Simulation summary

TM run on hafnium palladium telluride (HfPd2Te6) (P-3m1), substitutional Pt impurity at the Pd site, 1 in 8 (remark: doubtful: it includes the strain energy of another functional's geometry) finished: substitutional energy = -0.22 eV
PBEsol run on Pd2Sn (Pnma), W substituting for Sn, 1 in 8 finished: substitutional energy = 2.85 eV
MACE-MPA-0 (machine-learned potential) run on Pd-Ag-Sn compound Pd2AgSn4 (R-3m), substitutional Ga impurity at the Sn site (10-fold site), 1 in 16 finished: substitutional energy = -0.11 eV
MS-B86bl run on C15 TaCr2, substitutional Mn impurity at the Ta site, 1 in 8 finished: substitutional energy = 0.70 eV
HSE06 run on NbIr (Pmma), Ga substituting for Ir (site 1 of 2), 1 in 12 finished: substitutional energy = 0.54 eV
PBEsol+D3(BJ) run on Al2Te2BrI (Cm), substitutional As impurity at the Te site (site 1 of 2), 1 in 12 (remark: doubtful: it includes the strain energy of another functional's geometry) finished: substitutional energy = 1.45 eV
LDA run on magnesium cadmium zinc selenide (MgCdZn2Se4) (I-42m), substitutional P impurity at the Se site, 1 in 16 (remark: doubtful: it includes the strain energy of another functional's geometry) finished: substitutional energy = 2.09 eV
r²SCAN run on rhodium tin antimonide (Rh6SnSb) (Fm-3m), substitutional In impurity at the Sn site, 1 in 4 finished: substitutional energy = 0.43 eV
r²SCAN run on Si6C (R3m), substitutional Ge impurity at the C site (site 1 of 2), 1 in 8 finished: substitutional energy = -1.88 eV
PET-OMat-S (machine-learned potential) run on Ba2GeAs2 (P2_1/c), substitutional Si impurity at the As site (site 2 of 2), 1 in 16 finished: substitutional energy = 1.68 eV
r2SCAN+SOC run on HfTa3C2As2 (P3m1), substitutional Sn impurity at the As site (next to 3 Hf and 3 Ta), 1 in 8 (remark: doubtful: it includes the strain energy of another functional's geometry) finished: substitutional energy = 2.09 eV
r2SCAN+SOC run on barium rhodium gallium arsenide (BaRh2GaAs) (I4mm), substitutional Bi impurity at the As site, 1 in 5 finished: substitutional energy = 1.54 eV